DFT results

| crystal | space group | case | method | remark | result |
|---|---|---|---|---|---|
| inverse perovskite Sc3AlC | - | - | DFT-LDA | - | density of states within about 0.4 eV of the Fermi level 0.484 states/eV per atom |
| Co2P | I4/mmm | neutral P vacancy, under +1.5% of biaxial strain in the (001) plane, 24-atom cell, Co-rich | DFT-LDA | - | defect formation energy 4.60 eV |
| trigonal Hf3ZrS8 | P-3m1 | neutral S vacancy (VS) (site 2 of 4), 36-atom simulation cell | GGA-PBE | doubtful: the moment doesn't fit the electron count, so bands are partly filled on this k-mesh | net spin moment of the cell 1.504 μB; largest spin moment on one atom 0.484 μB |
| tetragonal ZrCuSiP | P4/nmm | (100) facet, 7.1 Å thin film | DFT-LDA | doubtful: it includes the strain energy of another functional's geometry | surface energy 2.24 J/m² |
| orthorhombic TiFeB2 | Pmn2_1 | (110) facet, 8.0 Å thin film | GGA-PBE | not the ground state | mean distance to the nearest neighbour 1.957 Å; distance between the film's outermost nuclei 7.026 Å; shortest distance between two atoms 1.747 Å |
| tetragonal Al4Sb2AsP | P-42m | - | GGA-PBE | doubtful | mean electronic relative permittivity 10.93 |
| monoclinic HfTiSi2 | P2_1/m | (010) facet, 3.7 Å thin film | GGA-PBE | - | mean distance to the nearest neighbour 2.542 Å; distance between the film's outermost nuclei 2.145 Å; shortest distance between two atoms 2.415 Å |
| trigonal GaAlAsSb | P3m1 | (11-20) facet, 6.3 Å thin film | GGA-PBEsol | - | mean distance to the nearest neighbour 2.501 Å; distance between the film's outermost nuclei 4.869 Å; shortest distance between two atoms 2.429 Å |
| Na3In2CoO6 | C2/m | - | HSE | - | calculated smallest direct gap 4.297 eV |
| orthorhombic HZO | Pmmn | (100) facet, 5.4 Å thin film | HSE06@PBE | - | ionization potential 6.07 eV |
| h-magnesium oxide | - | (10-10) facet, 12.2 Å thin film | GGA-PBE | - | mean distance to the nearest neighbour 2.008 Å; distance between the film's outermost nuclei 10.11 Å; shortest distance between two atoms 1.977 Å |
| tetragonal Na2PdI2Br4 | I4/mmm | - | PET-MAD-S 1.6 (machine-learned potential) | - | energy of formation -0.93 eV per atom |
| trigonal Mg3Zn2CdTe6 | P31m | - | GGA-PBEsol | - | volume 31.6 Å³ per atom |
| cubic CsRbAgSbCl6 | F-43m | As-on-Sb substitution (AsSb), 1 out of 4 | r²SCAN | doubtful: the cell's symmetry or starting geometry may have kept it from a lower structure | mean distance from the doped site to its 6 nearest neighbours 2.515 Å |
| orthorhombic TiCo2NiSi2 | Pmc2_1 | Al-on-Si substitution (AlSi) (next to 5 Co, 3 Ni, 2 Si and 2 Ti), Al doping level: 25% | GGA-PBEsol | - | lattice constant a 3.512 Å; lattice constant b 7.612 Å; lattice constant c 5.199 Å; mean distance from the doped site to its 12 nearest neighbours 2.571 Å; change in volume per atom 1.335 % |
| monoclinic Zr5Al2C3 | C2/m | W-on-Zr substitution (WZr) (site 3 of 3), 1 out of 15 | GGA-PBEsol | - | lattice constant a 5.688 Å; lattice constant b 3.283 Å; lattice constant c 17.04 Å; mean distance from the doped site to its 3 nearest neighbours 2.128 Å; change in volume per atom -2.290 % |